Calculated properties

| formula | space group | case | theory | result |
|---|---|---|---|---|
| Cd3S2Te2Zn | Pm, No. 6 | - | PBE | density 5.115 g/cc; ⟨dNN⟩ 2.579 angstrom; lattice constant a 7.200 angstrom; unit-cell parameter b 4.327 angstrom; unit cell dimension c 7.522 angstrom; lattice parameter β (conventional cell) 90.05 ° |
| NbSi8Ta2Ti | C222, No. 21 | 1 + 1 superlattice | PBE | density 6.901 g/cc; ⟨dNN⟩ 2.552 angstrom; lattice constant a 4.807 angstrom; unit-cell parameter b 8.390 angstrom; unit cell dimension c 8.680 angstrom; mean nearest-neighbour (NN) distance of titanium for a coordination number of 14 2.860 angstrom |
| CuGe2Ni2 | Pmma, No. 51 | - | PBE | density 8.123 g/cc; ⟨dNN⟩ 2.446 angstrom; lattice constant a 5.053 angstrom; unit-cell parameter b 3.888 angstrom; unit cell dimension c 6.789 angstrom |
| AlCu2IrMo2Ni2 | Pmmm, No. 47 | 2 + 2 superlattice | PBEsol | density 10.60 g/cc; ⟨dNN⟩ 2.604 angstrom; lattice constant a 3.651 angstrom; unit-cell parameter b 3.714 angstrom; unit cell dimension c 15.16 angstrom; mean nearest-neighbour (NN) distance of aluminum for a coordination number of 12 2.638 angstrom |
| LiSc | P4/nmm, No. 129 | 4 + 4 superlattice | r²SCAN | density 1.876 g/cc; ⟨dNN⟩ 3.116 angstrom; lattice constant a 3.208 angstrom; unit cell dimension c 17.85 angstrom; mean nearest-neighbour (NN) distance of lithium for a coordination number of 12 3.130 angstrom; mean nearest-neighbour (NN) distance of scandium for a coordination number of 12 3.255 angstrom |
| lead bromochloride (PbBrCl) | Cmmm, No. 65 | 1 + 1 superlattice | PBE | density 4.822 g/cc; ⟨dNN⟩ 2.971 angstrom; lattice constant a 9.587 angstrom; unit-cell parameter b 10.22 angstrom; unit cell dimension c 4.533 angstrom; mean nearest-neighbour (NN) distance of bromine for a coordination number of 3 3.058 angstrom |
| CuNi | P4/nmm, No. 129 | 2 + 2 superlattice | PBE | density 8.912 g/cc; ⟨dNN⟩ 2.491 angstrom; lattice constant a 2.521 angstrom; unit cell dimension c 7.167 angstrom; mean nearest-neighbour (NN) distance of nickel for a coordination number of 12 2.506 angstrom; mean nearest-neighbour (NN) distance of copper for a coordination number of 12 2.545 angstrom |
| La2MnCoSiGe | Pmm2 | 1 + 1 superlattice | PBEsol | density 6.949 g/cc; ⟨dNN⟩ 2.563 angstrom; lattice constant a 4.103 angstrom; unit-cell parameter b 4.105 angstrom; unit cell dimension c 6.986 angstrom; mean nearest-neighbour (NN) distance of silicon for a coordination number of 4 2.332 angstrom |
| Ni4GaGeAl2 | P4/mmm | 2 + 2 superlattice | PBE | density 7.270 g/cc; ⟨dNN⟩ 2.507 angstrom; lattice constant a 4.067 angstrom; unit cell dimension c 11.90 angstrom; mean nearest-neighbour (NN) distance of gallium for a coordination number of 8 2.524 angstrom; mean nearest-neighbour (NN) distance of germanium for a coordination number of 8 2.516 angstrom |
| GeSSeSn | Pm, No. 6 | 2 + 2 superlattice | rev-vdW-DF2 | density 5.191 g/cc; ⟨dNN⟩ 2.592 angstrom; lattice constant a 4.428 angstrom; unit-cell parameter b 3.935 angstrom; unit cell dimension c 11.10 angstrom; lattice parameter β (conventional cell) 90.17 ° |
| MoS2Se2Ti | P-6m2, No. 187 | 2 + 2 superlattice | rev-vdW-DF2 | density 5.167 g/cc; ⟨dNN⟩ 2.488 angstrom; lattice constant a 3.316 angstrom; unit cell dimension c 12.35 angstrom; mean nearest-neighbour (NN) distance of sulfur for a coordination number of 3 2.436 angstrom; mean nearest-neighbour (NN) distance of selenium for a coordination number of 3 2.540 angstrom |
| HfO4V | I-4m2, No. 119 | - | PBEsol | density 6.658 g/cc; ⟨dNN⟩ 1.947 angstrom; lattice constant a 3.840 angstrom; unit cell dimension c 9.924 angstrom; mean nearest-neighbour (NN) distance of hafnium for a coordination number of 6 2.051 angstrom |
| CoCuMn2Sn2 | P-6m2, No. 187 | - | PBE | density 8.408 g/cc; ⟨dNN⟩ 2.595 angstrom; lattice constant a 4.402 angstrom; unit cell dimension c 5.528 angstrom; mean nearest-neighbour (NN) distance of tin for a coordination number of 11 2.774 angstrom |
| FNSrZn | P4/nmm, No. 129 | - | PBE | density 5.268 g/cc; ⟨dNN⟩ 2.303 angstrom; lattice constant a 3.720 angstrom; unit cell dimension c 8.475 angstrom; mean nearest-neighbour (NN) distance of strontium for a coordination number of 4 2.427 angstrom |
| CuAu-ordered GaAlAs2 | P-4m2 | - | PBEsol | density 4.485 g/cc; ⟨dNN⟩ 2.456 angstrom; lattice constant a 4.013 angstrom; unit cell dimension c 5.667 angstrom; mean nearest-neighbour (NN) distance of arsenic for a coordination number of 4 2.456 angstrom |
| SiGe | Pmma | 4 + 4 superlattice | PBE | density 3.783 g/cc; ⟨dNN⟩ 2.420 angstrom; lattice constant a 3.972 angstrom; unit-cell parameter b 3.967 angstrom; unit cell dimension c 11.22 angstrom; mean nearest-neighbour (NN) distance of silicon for a coordination number of 4 2.403 angstrom |
| Ag2InSn | P2/m, No. 10 | 1 + 1 superlattice | PBEsol | density 9.049 g/cc; ⟨dNN⟩ 2.919 angstrom; lattice constant a 4.860 angstrom; unit-cell parameter b 3.268 angstrom; unit cell dimension c 5.634 angstrom; lattice parameter β (conventional cell) 112.8 ° |
| As2PPd4SbSr2 | P4mm, No. 99 | 2 + 2 superlattice | PBE | density 7.240 g/cc; ⟨dNN⟩ 2.694 angstrom; lattice constant a 4.440 angstrom; unit cell dimension c 21.03 angstrom; mean nearest-neighbour (NN) distance of antimony for a coordination number of 5 2.697 angstrom; mean nearest-neighbour (NN) distance of phosphorus for a coordination number of 5 2.480 angstrom |
| C2N2Ta2TiW | P3m1, No. 156 | 1 + 1 superlattice | PBE | density 12.34 g/cc; ⟨dNN⟩ 2.205 angstrom; lattice constant a 2.983 angstrom; unit cell dimension c 11.28 angstrom; mean nearest-neighbour (NN) distance of titanium for a coordination number of 6 2.177 angstrom; mean nearest-neighbour (NN) distance of tungsten for a coordination number of 6 2.227 angstrom |
| Fe2Ni4PdPt | Pm, No. 6 | 2 + 2 superlattice | PBEsol | density 11.34 g/cc; ⟨dNN⟩ 2.499 angstrom; lattice constant a 7.224 angstrom; unit-cell parameter b 3.604 angstrom; unit cell dimension c 7.286 angstrom; lattice parameter β (conventional cell) 90.01 ° |
| MoWB8 | Pmmn | 2 + 2 superlattice | PBEsol | density 7.226 g/cc; ⟨dNN⟩ 1.864 angstrom; lattice constant a 4.949 angstrom; unit-cell parameter b 5.765 angstrom; unit cell dimension c 5.901 angstrom; mean nearest-neighbour (NN) distance of tungsten for a coordination number of 12 2.273 angstrom |
| F2NbO4Ta | Pmma, No. 51 | 2 + 2 superlattice | PBEsol | density 5.159 g/cc; ⟨dNN⟩ 1.953 angstrom; lattice constant a 5.454 angstrom; unit-cell parameter b 4.068 angstrom; unit cell dimension c 10.91 angstrom; mean nearest-neighbour (NN) distance of tantalum for a coordination number of 6 1.966 angstrom |
| S2Se2SnZr | P3m1, No. 156 | 4 + 4 superlattice | PBE+D3(BJ) | density 5.050 g/cc; ⟨dNN⟩ 2.626 angstrom; lattice constant a 3.715 angstrom; unit cell dimension c 23.76 angstrom; mean nearest-neighbour (NN) distance of sulfur for a coordination number of 3 2.584 angstrom; mean nearest-neighbour (NN) distance of selenium for a coordination number of 3 2.684 angstrom |
| Li2NaRbSe4 | P-6m2, No. 187 | 1 + 1 superlattice | PBEsol | density 3.633 g/cc; ⟨dNN⟩ 2.775 angstrom; lattice constant a 4.830 angstrom; unit cell dimension c 9.914 angstrom; mean nearest-neighbour (NN) distance of sodium for a coordination number of 6 3.048 angstrom; mean nearest-neighbour (NN) distance of rubidium for a coordination number of 6 3.064 angstrom |
| CeYCu2Zn2P4 | Pm | 1 + 1 superlattice | PBE | density 5.541 g/cc; ⟨dNN⟩ 2.486 angstrom; lattice constant a 6.617 angstrom; unit-cell parameter b 3.998 angstrom; unit cell dimension c 6.919 angstrom; lattice parameter β (conventional cell) 90.05 ° |
| AlGa2InP4 | Pm, No. 6 | - | PBEsol | density 3.921 g/cc; ⟨dNN⟩ 2.379 angstrom; lattice constant a 6.798 angstrom; unit-cell parameter b 3.927 angstrom; unit cell dimension c 6.815 angstrom; lattice parameter β (conventional cell) 109.4 ° |
| CN2NbTaV | Amm2, No. 38 | 1 + 1 superlattice | r²SCAN | density 9.288 g/cc; ⟨dNN⟩ 2.069 angstrom; lattice constant a 5.649 angstrom; unit-cell parameter b 9.026 angstrom; unit cell dimension c 5.117 angstrom; mean nearest-neighbour (NN) distance of tantalum for a coordination number of 6 2.165 angstrom |
| HfO6Pb2Zr | P4mm, No. 99 | 2 + 2 superlattice | PBEsol | density 9.114 g/cc; ⟨dNN⟩ 2.134 angstrom; lattice constant a 4.107 angstrom; unit cell dimension c 16.86 angstrom; mean nearest-neighbour (NN) distance of hafnium for a coordination number of 6 2.077 angstrom; mean nearest-neighbour (NN) distance of zirconium for a coordination number of 6 2.092 angstrom |
| NbP2Re | Pmm2, No. 25 | - | PBEsol | density 9.725 g/cc; ⟨dNN⟩ 2.455 angstrom; lattice constant a 3.216 angstrom; unit-cell parameter b 3.217 angstrom; unit cell dimension c 5.629 angstrom; mean nearest-neighbour (NN) distance of niobium for a coordination number of 6 2.476 angstrom |
| Cu6GaSn | P-3m1, No. 164 | 2 + 2 superlattice | PBE | density 8.606 g/cc; ⟨dNN⟩ 2.609 angstrom; lattice constant a 5.403 angstrom; unit cell dimension c 8.696 angstrom; mean nearest-neighbour (NN) distance of tin for a coordination number of 12 2.728 angstrom; mean nearest-neighbour (NN) distance of gallium for a coordination number of 12 2.676 angstrom |
| CsSnICl2 | P4/mmm | - | PBE | density 3.712 g/cc; ⟨dNN⟩ 3.119 angstrom; lattice constant a 5.628 angstrom; unit cell dimension c 6.347 angstrom; mean nearest-neighbour (NN) distance of iodine for a coordination number of 2 3.174 angstrom |
| CdHg2S4Zn | Pm, No. 6 | 1 + 1 superlattice | PBEsol | density 6.215 g/cc; ⟨dNN⟩ 2.432 angstrom; lattice constant a 6.645 angstrom; unit-cell parameter b 4.042 angstrom; unit cell dimension c 7.035 angstrom; lattice parameter β (conventional cell) 90.01 ° |